Calculated properties

* ordered Ga₀.₅Al₀.₅As (P1, triclinic), neutral V(Ga) center (site 2 of 3), 24-atom cell, chemical potentials of the pure elements: PET-OMAD-S (machine-learned potential) defect formation energy 3.34 eV
* Hf2ZrCN2 (P-3m1), neutral O interstitial, 24-atom cell, from the pure elements: rSCAN (remark: doubtful: it includes the strain energy of another functional's geometry) defect formation energy -0.86 eV